DFT results

Formula, Symmetry, Method, Remark, Excess enthalpy over a mechanical mixture of Fm-3m GdPd2In and Fm-3m GdRh2In [meV/atom]
Gd3In3PdRh5, #44, DFT (PBEsol), doubtful: the cell and its end members may not have kept one structure, 16.78